{"compound": "Hf2W7", "space_group": "P-3m1", "system": "-3% biaxial strain parallel to (0001), zero out-of-plane strain", "method": "r2SCAN", "DOS within ~0.2 eV of EF [states/eV per atom]": 0.592, "mean biaxial stress (tension positive) [GPa]": -19.19}
{"compound": "Sc2TiO3", "space_group": "P-3m1", "method": "PBEsol", "formation enthalpy [eV atom⁻¹]": -2.87}
{"compound": "ordered ZrSi0.5Ge0.5O4", "space_group": "I-4m2", "method": "SCAN+rVV10", "remark": "doubtful", "me* [m_e]": 1.64}
{"compound": "TiCo", "space_group": "Pm-3m", "method": "HSE12s", "remark": "doubtful", "DOS within ~0.2 eV of EF [states/eV per atom]": 0.317, "spin polarisation of the electronic states near the Fermi level [%]": 53.05, "maximum site-projected spin moment [μB]": 1.790}
{"compound": "Ti2WCu6", "space_group": "P6/mmm", "method": "optB88-vdW", "DOS within ~0.2 eV of EF [states/eV per atom]": 0.375}
{"compound": "Pt5Zn3", "space_group": "Pbam", "method": "PET-OMAD-S (machine-learned potential)", "cell volume per atom [Å³/atom]": 14.2}
{"compound": "Pd2Pb3", "space_group": "P63/mmc", "method": "r2SCAN", "cell volume per atom [Å³/atom]": 24.1}
{"compound": "monoclinic CdSiO3", "system": "+2% [010] uniaxial strain, lateral dimensions fixed", "method": "HSE06", "remark": "doubtful", "hole conductivity effective mass (directional harmonic mean) [m_e]": 3.054}
{"compound": "SrCd3Ga2", "space_group": "P6/mmm", "system": "lattice parameters set to SrAg3Ga2 values", "method": "PBEsol", "bulk elastic modulus [GPa]": 93}
{"compound": "AgSbS2", "space_group": "Pnma", "system": "+1% biaxial strain parallel to (010), zero out-of-plane strain", "method": "PBEsol", "remark": "doubtful", "me* [m_e]": 0.33}
{"compound": "KCdCO3Cl", "space_group": "P-6m2", "method": "PBEsol", "formation enthalpy [eV atom⁻¹]": -1.52}
{"compound": "Hf2TaS5Te", "space_group": "P3m1", "system": "(0001) plane strained biaxially by -0.8%", "method": "rVV10", "cell volume per atom [Å³/atom]": 22.7}
{"compound": "C2H6Cl2SO", "space_group": "P2_1", "method": "HSE06+D3", "calculated lowest direct bandgap [eV]": 3.869}
{"compound": "BaPtGe2", "space_group": "R-3m", "system": "lattice parameters set to BaNiGe2 values", "method": "PBEsol", "DOS within ~0.2 eV of EF [states/eV per atom]": 0.416, "average electron speed at the Fermi level [10⁵ m/s]": 6.257}
{"compound": "TiSn3SSe7", "space_group": "P3m1", "method": "PET-MAD-S 1.6+D3(BJ) (machine-learned potential)", "bulk elastic modulus [GPa]": 37}
{"compound": "CsHTe", "space_group": "P2_1/m", "system": "at p = 1 GPa", "method": "DD-r2SCANH", "calculated lowest direct bandgap [eV]": 3.033}
{"compound": "MgCoZn4O6", "space_group": "P3", "method": "PBEsol", "cell volume per atom [Å³/atom]": 11.8}
{"compound": "ordered InP0.5As0.5", "space_group": "P3m1", "method": "PET-MAD-S 1.6 (machine-learned potential)", "Hill-averaged shear modulus GH [GPa]": 27.64, "isotropic Young's modulus in the Voigt–Reuss–Hill (VRH) scheme [GPa]": 71.96, "C11 [GPa]": 99.42, "C12 [GPa]": 45.41, "C13 [GPa]": 33.61, "C33 [GPa]": 119.9}
{"compound": "SrMoPO2", "space_group": "P4/mmm", "system": "at p = 8 GPa", "method": "optB86b-vdW+U", "DOS within ~0.2 eV of EF [states/eV per atom]": 0.299}
{"compound": "CuMoO4-III", "space_group": "P-1", "system": "(001) plane strained biaxially by -2%", "method": "r2SCAN", "net magnetization [Bohr magnetons per atom]": 0.17}
{"compound": "ordered Sn0.25Ge0.75Se0.75Te0.25", "space_group": "Amm2", "method": "HSE06", "cell volume per atom [Å³/atom]": 25.0}
{"compound": "Pb5S2SeTe2", "space_group": "I4mm", "method": "LDA", "hole conductivity effective mass (directional harmonic mean) [m_e]": 0.304}
{"compound": "ScNiO3", "space_group": "Pnma", "system": "spin-unpolarized", "method": "r2SCAN", "calculated bandgap energy [eV]": 0.00}
{"compound": "Mg4Mo2N", "space_group": "I4/mmm", "method": "PET-OMat-S (machine-learned potential)", "remark": "without LO-TO splitting", "maximum zone-center phonon frequency (no LO-TO splitting) [cm-1]": 933}